formula & system & functional & remark & Arrhenius parameter E_a for the rate constant from the adsorbed state at 400 °C [eV] & lg(A/s⁻¹) for the forward reaction of the adsorbed reactant, T = 400 °C & lg(k/s⁻¹) for the reaction starting from the adsorbed state, 400 °C & log10(k_rev/s⁻¹) at 400 °C & log10 of the reaction probability per impingement at T = 400 °C \\
\hline
amorphous SiO2 with 4.1×10¹⁴ OH/cm² & reaction [C2H3O2]* + MoOCl4 → Cl* + [C2H3O2]MoOCl3 at a full inhibitor layer of acetic acid (bound by AcOH + OH* → C2H3O2* + H2O; 3.4 per nm²), 1.45 nm² cell, gas at 10 Pa & transition-state theory on r2SCAN+rVV10 & not checked against measurements; an unconfirmed saddle; one patch of a glass that a learned potential made; the slab has a lower form; with estimated vibrations & 1.81 & 13.2 & -0.3 & 4.2 & -10.5 \\